Simulation summary

DFT-r2SCAN run on MgNb2Ru3 (P4/mmm) finished: bulk modulus = 179 GPa
r2SCAN+rVV10 run on alpha-sodium metavanadate finished: formation energy = -2.52 eV per atom; vs measured: formation enthalpy = -1145.8 kJ/mol (298 K)
r2SCAN+rVV10 run on orthorhombic Hf₂TiN (#71) finished: theoretical band gap = 0.00 eV
DFT-r2SCAN run on tetragonal HfTa₂N (#129), neutral nitrogen-site vacancy (V_N), N-rich finished: formation energy = 3.43 eV
DFT-r2SCAN run on trigonal La₃Al₄Si₆ (#164) finished: magnetic moment = 0.00 μB per atom
r2SCAN+rVV10 run on NdZnPO (R-3m) finished: volume = 17.6 Å³ per atom
r2SCANh run on trigonal Ca₇Ag₁₆BiSe₁₆ (#164) finished: volume = 23.4 Å³ per atom
a learned potential, on slabs that it relaxed and DFT didn't run on NdAgGa3 (I4mm), face: (0 0 1) finished: mean surface energy of the equilibrium shape, from slabs that a learned potential relaxed and DFT didn't = 1.17 J/m², share of the equilibrium shape on its main form of face, from slabs that a learned potential relaxed and DFT didn't = 62 %, flatness of the equilibrium shape, from slabs that a learned potential relaxed and DFT didn't = 1, elongation of the equilibrium shape, from slabs that a learned potential relaxed and DFT didn't = 1.17, sphericity of the equilibrium shape, from slabs that a learned potential relaxed and DFT didn't = 0.93, share of the equilibrium shape on {001}, from slabs that a learned potential relaxed and DFT didn't = 6.6 %
HSE06+TS (on r2SCAN+rVV10's structures) run on tetradymite (Bi₂Te₂S), scheme: MBD-FI, parts: layers finished: exfoliation energy in HSE06+TS = 15.6 meV/Å²
G0W0 from r2SCAN (with r2SCAN's spin-orbit coupling added) run on orthorhombic ordered Mg₀.₂₅Zn₀.₇₅O (#31) finished: theoretical least direct gap by G0W0 with spin-orbit coupling = 3.81 eV, theoretical excess of the least direct gap over the band gap by G0W0 with spin-orbit coupling = 0.00 eV
DFT-r2SCAN run on Pt5AgSi (P4/mmm), (111) surface finished: work function = 5.14 eV
r2SCAN+rVV10 run on tetragonal Rb₄SiTe₄ (#137) finished: shear modulus = 6 GPa, Young's modulus = 16 GPa
DFT-r2SCAN run on alpha-magnesium silver antimonide finished: density = 6.27 g/cm³, energy above competing phases = 23 meV/atom, cohesive energy = 2.64 eV/atom
DFT-r2SCAN run on V₂SnC MAX phase (#194) finished: elongation of the equilibrium shape = 1.07, flatness of the equilibrium shape = 1, mean surface energy of the equilibrium shape = 1.606 J/m², formation energy of a 5 nm particle = -0.213 eV per atom, sphericity of the equilibrium shape = 0.95
DFT-r2SCAN run on tetragonal ZnAl₂SnN₄ (#121) finished: shear modulus = 96 GPa, Young's modulus = 245 GPa
DFT-r2SCAN run on monoclinic ordered Hf₀.₅Zr₀.₅O₂ (111̄) (#14) finished: semilocal electron affinity = 3.34 eV, semilocal ionisation energy = 7.67 eV